Computed values

Calculations on orthorhombic Cd2Hg3S2Te3 (space group Imm2, No. 44) (pressure: 1.5 GPa) with DFT-LDA yield an average DOS within approximately ±0.2 eV of the Fermi level of 0.375 states/eV per atom.
With optPBE-vdW, we obtain for orthorhombic MnFe3PdNi3 (space group Imm2, No. 44) an average DOS within approximately ±0.2 eV of the Fermi level of 0.933 states/eV per atom, a spin polarisation in the vicinity of the Fermi level of -14.17 % and a maximum atom-resolved spin moment of 2.914 μ_B.
With optB86b-vdW, we obtain for W2AlC (space group P63/mmc) an average DOS within approximately ±0.2 eV of the Fermi level of 0.644 states/eV per atom.
Calculations on monoclinic HgSnSe (space group P21/m, No. 11) (at the lattice parameters of HgGeSe) with r2SCAN meta-GGA yield an average DOS within approximately ±0.2 eV of the Fermi level of 0.151 states/eV per atom.